DFT results

optB88-vdW predicts that the tantalum silicide TaSi (P6_3/mmc) (at 3 GPa) has a density of states within about 0.2 eV of the Fermi level of 0.840 states/eV per atom.

PBEsol0 predicts that zinc-blende InP (F-43m) (+3% biaxial strain in the (001) plane) has a calculated band gap of 1.56 eV. Experimentally, unstrained InP (cubic (-43m), F-43m) has a band gap of 1.35 eV.